Computed values

(101) surface of α-cristobalite SiO₂ with 4.9 Q³ silanols/nm², band of the bend of OH bonded to Ru and Si (mixed with the Si-O stretch of O bonded to Ru and Si; one mode per cell) at the reacting site after the step O-Ru(EtCp)* + N2H4 → O-Ru(NHNH2)* + EtCpH (earlier: Ru(EtCp)(dmpd) binds at O-H and loses dmpd as Hdmpd; dmpd = 2,4-dimethylpentadienyl), A_cell = 1.6 nm²; PBEsol (remark: such values missed their lab check in r2SCAN+rVV10; the product may have lower forms); harmonic wavenumber 1043 cm-1